Task: estimate the TASK result for an N vacancy near the interface of pseudomorphic Al0.25Ga0.75N on GaN(0001) (1.6 Å into the Al0.25Ga0.75N from interface 2, the N face, (000-1), of GaN against Al0.25Ga0.75N) (remark: one site in one model; a metastable level in HSE06; the same calculation in HSE06 missed its lab check).
Answer: E(+3/+2) − E_V, with E_V of GaN 0.01 eV

Q: What does HISS give for an interstitial C atom (C_i) in monoclinic ZrO2 (total magnetic moment 0 μB for q = 0 and 1 μB for q = -1, metastable configuration at q = 0) (remark: one charge is never the lowest (negative U); a lower electronic state was found; the host also self-traps holes; such barriers missed their lab check, and real ones can be far lower)?
A: The Marcus-theory energy barrier to hole capture, initial charge -1 is 1.21 eV.

Task: estimate the r2SCAN+rVV10 result for the reaction O-H* + O-ZnCl* → (O)2Zn* + HCl (later ligand exchange; following O-H* + ZnCl2 → O-ZnCl* + HCl; the grafted Zn is bonded to one O and one OH of the surface) on wurtzite-type ZnO(0001) with a hydroxyl coverage of 5.6 bridging OH per nm² (periodic cell with a 1.08 nm² cross section) (remark: the polar slab has an unscreened field; the saddle may be that of another motion).
Answer: TS bond length of the new H-Cl bond 1.28 Å, TS bond length of the new Zn-O bond 1.75 Å, TS bond length of the scissile O-H bond 4.47 Å, transition-state Zn-Cl bond length, shorter of the two bonds broken 2.74 Å and transition-state Zn-Cl bond length, longer of the two bonds broken 4.04 Å

Q: What does PW6B95-D3(BJ)//ωB97X-D3(BJ) give for the product complex of the gas-phase ligand exchange Ti(CH3)2Cp2 + Zn(C2H5)2 → Ti(C2H5)(CH3)Cp2 + Zn(C2H5)(CH3) (spin multiplicity 1) (remark: not checked against measurements)?
A: The enthalpy relative to the separated reactants at 298 K is -37.6 kJ/mol.

Task: estimate the ωB97M-V/SMD//B3LYP-D4 with 12 explicit outer waters and a learned potential's vibrations result for the aqueous conversion of [Hg(C2H3O2)2(H2O)4] (octahedral, singlet, ligand bound by 2 carboxyl O) to [Hg(C2H3O2)2(H2O)2] (seesaw, singlet, ligand bound by 2 carboxyl O) (balanced by liquid water; ligand, in any protonation state: acetate) (remark: not checked against measurements; unsure by about 10 kJ/mol).
Answer: standard Gibbs energy change at 25 °C 11.0 kJ/mol

Task: estimate the PBE0-D4//rev-vdW-DF2 result for solid V(iPr-amd)(C5Me5)Cl (molecular crystal, sp. gr. P21/c, Z(primitive) = 4) (remark: the same calculation in rev-vdW-DF2 missed its lab check on differences between like compounds).
Answer: vibrationless sublimation energy Δ_subE at 0 K 109.5 kJ/mol, subl. enthalpy (298 K, ΔE_static − 2RT approximation) 104.5 kJ/mol and D4 dispersion correction to the static sublimation energy 116.7 kJ/mol

Task: estimate the HSE06 ΔSCF on r2SCAN geometries result for a hydroxyl's O at interstitial H (charge -1; with two electrons trapped on metals) in a-In-Ga-O (cation ratio In:Ga = 2:1) (remark: a learned potential made the glass; most sites may ionize in a larger cell; some sites aren't minima in HSE06; some sites include a lasting rearrangement of the glass; most sites are probably less stable than at charge +1).
Answer: dispersion (1 s.d.) of oxygen 1s core-level shifts among 33 sites 0.51 eV

Task: estimate the RPBE//rev-vdW-DF2 result for the dissociation of SiClF* into SiF* and Cl* on the Si-terminated HfSi(210) surface (lattice parameters b < c < a) (remark: not checked against measurements).
Answer: reaction energy for separately adsorbed reactants and products -0.02 eV

Task: estimate the LAK on r2SCAN geometries result for a Zn atom (bonded to 4 O; 3.64 Å from the defect) at an O vacancy (charge 0; the missing O was bonded to 1 Ga and 3 Zn; nearest metals Ga at 1.6 Å, Zn at 1.7 Å, Zn at 1.9 Å, Zn at 2.4 Å and Zn at 3.4 Å) in amorphous 2:1:3 indium-gallium-zinc oxide (remark: such values missed their lab check; a learned potential made the glass).
Answer: C_Q(⁶⁷Zn) 19.2 MHz

Q: What does rev-vdW-DF2 give for SiH3SiH2(ads) → SiH3(ads) + SiH2(ads) on NiSi(010) (Ni–Si termination, axis order b < a < c) (remark: this method missed its lab check; further bonds break past the saddle)?
A: The transition-state energy relative to the adsorbed reactant is 0.31 eV.

Q: What does r2SCAN+rVV10 give for the ligand transfer F* + Al(NMe2)3 → NMe2* + AlF(NMe2)2, which hands NMe2 to a top Li atom (originally bonded to 5 F) on (100)-oriented LiF surface (lateral cell area of 1.18 nm²) (remark: a surface atom is also pulled from its site; the product has a lower form)?
A: The ZPE(separated products) − ZPE(separated reactants) is 0.03 eV.

Task: estimate the r2SCAN with HSE06 band edges result for Au substituting for Si (AuSi) in Si2CN4 (space group Aea2, no. 41) (Δμ_Au = 0 eV, Δμ_Si = -2.98 eV, relative to the elemental phases) (remark: the host itself is unstable; the chemical potentials are unsure; not converged with the cell's size; not checked against measurements).
Answer: ΔE_f(q = +2) with the Fermi energy at the VBM 4.76 eV, ΔE_f(q = 0) with the Fermi energy at the VBM 6.43 eV, ΔE_f(q = -1) with the Fermi energy at the VBM 8.17 eV, ΔE_f(q = -2) with the Fermi energy at the VBM 10.91 eV and defect formation energy at mid-gap 5.14 eV

Task: estimate the HSE06 ΔSCF on r2SCAN+rVV10 geometries result for an O atom (bonded to C and Si; accepting an H bond from O) of intact adsorbed Si(nPr)(OMe)3 on hydroxylated anatase TiO2(001), with 4.7 terminal OH per nm² (coverage 0.78 per nm²) (remark: its lab check passed, but had no case like this; the real surface's full reconstruction is left out).
Answer: binding energy E_b of the oxygen 1s level with respect to the vacuum level of the surface without adsorbates (calibrated to one measured line) 537.63 eV and O 1s CLS relative to the substrate component 1.88 eV

Q: What does r2SCAN on r2SCAN+rVV10 geometries give for a C atom (bonded to O and Co; C-O 1.17 Å, C-Co 1.72 Å) of intact adsorbed dicobalt hexacarbonyl tert-butylacetylene on fluorinated monoclinic HfO2(-111) with a surface F density of 18.3 × 10¹⁴ cm⁻² (adsorbate coverage of 0.76 per nm²) (remark: the surface is metastable, as it has a lower form; a bond of the surface opens)?
A: The Bader atomic charge q(C) in the electronic ground state is 0.94 e.

Q: What does LAK on r2SCAN geometries give for an O atom (bonded to 2 In and 2 Zn; 3.63 Å from the defect) at an O vacancy holding one H (charge -1; as H on metal; the missing O was bonded to 2 In and 1 Ga; nearest metals Ga at 1.6 Å, In at 1.7 Å, In at 2.4 Å, Zn at 3.3 Å and Zn at 3.7 Å) in amorphous 5:1:6 indium-gallium-zinc oxide (remark: such values missed their lab check; a learned potential made the glass; it may ionize in a larger cell; metals trap two of the electrons, and in HSE06 such forms are almost never as stable as charge +1)?
A: The electric quadrupole coupling constant C_Q of the O-17 nucleus is 4.16 MHz.

Q: What does TASK give for indium vacancy with incorporated hydrogen near the interface between amorphous HfO2 and the amorphous In2O3 beneath it (depth in a-In2O3 = 0.8 Å, relative to interface 1) (remark: one site in one model; a metastable level in HSE06; the glass itself may hold the carrier; the same calculation in HSE06 missed its lab check)?
A: The +1/0 trap level above the valence band edge of amorphous In2O3 is 0.35 eV, the 0/-1 trap level above the valence band edge of amorphous In2O3 is 0.18 eV and the -1/-2 trap level above the valence band edge of amorphous In2O3 is 0.42 eV.

Task: estimate the r²SCAN result for an O atom (bonded to 3 In and 1 Zn; 2.75 Å from the defect) (the higher in shift of 2 such) at an O vacancy with one H 2.5 Å away (charge -1; as H on metal; the missing O was bonded to 2 In, 1 Ga and 1 Zn; the metals nearest to the vacant site are In at 1.8 Å, In at 1.9 Å, In at 2.7 Å, In at 3.3 Å and Ga at 3.6 Å) in amorphous 5:1:3 indium-gallium-zinc oxide (remark: not checked against measurements; a learned potential made the glass; it may ionize in a larger cell; metals trap two of the electrons, and in HSE06 such forms are almost never as stable as charge +1; without the cell's charged background, about 0.2 eV higher per unit of positive charge; with the core hole its sign may differ).
Answer: O 1s binding energy shift without final-state effects, relative to the O average in the defect-free film 0.40 eV and change in the atom's initial-state O 1s binding energy on introducing the defect -0.03 eV

Q: What does ωB97X-D3(BJ) give for the transition state of the gas-phase protolysis MnCp2 + HCl → MnCpCl + CpH (sextet path)?
A: The length of the Mn-C bond being cleaved is 2.31 Å, the breaking-bond Mn-C MBO is 1.10, the length of the H-Cl bond being cleaved is 1.33 Å, the breaking-bond H-Cl MBO is 0.81, the r_Mn–Cl (forming bond) is 2.69 Å and the Mayer bond index for the forming Mn-Cl bond is 0.31.

Q: What does r2SCAN-D4/SMD//B3LYP-D4 give for the oxidation of Si(GeH3)2(OH)-GeH3 (cluster model of SiGe) at the Si-Ge bond by CH₃CO₃H in the presence of HF in water (nonconcerted oxidation, 3 additional explicit H₂O, 1 M preformed etchant complex) (remark: this method missed its lab check)?
A: The G_rel of the reactant complex (RC) at 25 °C, with the infinitely separated reactants set to zero is 14.9 kJ/mol, the G_rel of the Si–O bond-forming, H-transfer transition state TS1 (25 °C, zero at separated reactants) is 65.5 kJ/mol, the Gibbs free energy of the intermediate (adduct) relative to the separated reactants at 25 °C is 54.8 kJ/mol, the ΔG(TS2) vs. separated reactants, Ge–O bond forming, Si–Ge and O–O bonds breaking, 2 H transfers, T = 25 °C is 45.4 kJ/mol and the Gibbs free energy of the product complex relative to the separated reactants at 25 °C is -419.9 kJ/mol.

Q: What does LAK with a full core hole on r2SCAN geometries give for an O atom (neighbours Zn at 2.03 Å (which has 4 O), In at 2.12 Å (6 O), In at 2.12 Å (5 O), In at 2.54 Å (5 O)) in a-In-Zn-O (cation ratio In:Zn = 1:1) (undefected host, quenched structure no. 5, broadening width 1 eV, energies corrected to reproduce the experimental peak in ZnO) (remark: not checked against measurements; a learned potential made the glass)?
A: The O K-edge XANES peak height (absolute cross section, peak 1 of 3) is 0.97 Mb, the σ_abs at O K-edge peak 2 of 3 is 0.77 Mb and the oxygen K-edge X-ray absorption cross section at peak 3 of 3 is 0.43 Mb.

Q: What does transition-state theory on rev-vdW-DF2//r2SCAN+rVV10 give for the etch step *Si + *NH2 + HBr(g) → *Si-Br + NH3(g) (HBr turning NH2 into NH3; once the site has reacted with 2 HBr) on unpassivated β-Si3N4 (0001) surface (periodic slab with a lateral area of 1.50 nm²) (remark: not checked against measurements; the surface is metastable, as it has a lower form)?
A: The log10 of the elementary-step rate per free surface site in s⁻¹ from the gas at p = 1 Torr and T = 250 °C is 4.0, the log10 of the elementary-step rate per free surface site in s⁻¹ from the gas at p = 1 Torr and T = 600 °C is 3.6, the log10 of the elementary-step rate constant in s⁻¹ from the adsorbed state at T = 25 °C is 2.3, the log10 of the elementary-step rate constant in s⁻¹ from the adsorbed state at T = 250 °C is 6.9 and the log10 of the elementary-step rate constant in s⁻¹ from the adsorbed state at T = 600 °C is 9.4.

Q: What does rev-vdW-DF2 on r2SCAN+rVV10 geometries give for the reaction Si-Si + CH3OH → Si-OCH3 + H-Si of one molecule with one Si-Si bond in amorphous hydrogenated silicon with 10 at.% hydrogen content (simulated as H12Si108) (at one 2.45 Å bond picked for a low transition state, with the attacked Si bonded to 1 H and 3 Si, and the leaving Si to 4 Si at angles of 109°, 119° and 122° to the bond) (remark: the same calculation in r2SCAN+rVV10 missed its lab check on reaction energies; a learned potential made the glass; some cells of the glass have a lower form; includes a settling of the glass itself)?
A: The energy of reaction from the separated gas molecule and glass, negative when energetically favored is -1.76 eV.

Q: What does ωB97X-D3(BJ) give for gaseous YH(NMe2)2⁺ (doublet, cation of: bis(dimethylamido)hydridoyttrium)?
A: The ZPVE is 4.539 eV.

Task: estimate the RPBE//r2SCAN+rVV10 result for the removal of one surface atom as SiH4(g) on Si0.5Ge0.5(100) p(2×2) buckled-dimer surface with 9.8 H atoms nm⁻² adsorbed on the initially clean surface (lateral cell area of 1.23 nm²) (remark: not checked against measurements; a rebuilt layer, which a real surface needn't reach; an upper bound; one random arrangement of the alloy).
Answer: removal energy at the easiest site found, with any ligands taken from the surface 2.04 eV